DFT results

Calculations on CoPd4In5 (P4/mmm, No. 123) with PBEsol+DMFT yield a highest long-lived on-site d-electron moment in the paramagnetic (PM) phase of 0.421 Bohr magnetons, a largest instantaneous d-shell magnetic moment of 1.375 Bohr magnetons and a mass enhancement factor of 1.416.

Calculations on CS2 (Cmce, No. 64) with rVV10 yield an average volume per atom of 24.8 Å³ per atom.

Experimentally, ZnGeAs2 (chalcopyrite, I-42d) at ambient pressure has a hole mass of 0.4 m_e. Calculations on chalcopyrite ZnGeAs2 (at a pressure of 1 GPa) with PBEsol (remark: doubtful: the gap is so narrow that the bands may be inverted) yield a hole effective mass (harmonic mean over directions) of 0.047 m_e.

When CaH2 (Pnma) is measured, the density is 1.9 g/cm³ (298 K). Calculations on CaH2 (Fm-3m, No. 225) (starting from the Pa-3 structure) with r2SCAN yield a density of 1.755 g/cm³, an average nearest-neighbor distance of 2.347 Å, a unit-cell edge length a of 5.421 Å and a shortest distance between calcium and a neighbouring atom of 2.347 Å.

With r2SCAN, we obtain for Nb2Co4Pt3 (P-3m1) a DOS near EF (about ±0.2 eV) of 0.526 states/eV per atom, a spin polarization around the Fermi energy of -2.79 % and a max. atomic spin moment ms of 1.942 Bohr magnetons.

With HSE06, we obtain for Ag2CdGeTe3Se (Cm, No. 8) an average volume per atom of 30.9 Å³ per atom.

With r2SCAN, we obtain for ordered Sn0.5Ge0.5 (Pmma, No. 51) a computed energy band gap of 0.00 eV.

Calculations on W2MoVTe8 (P3m1, No. 156) with HSE06 yield a max. atomic spin moment ms of 1.439 Bohr magnetons.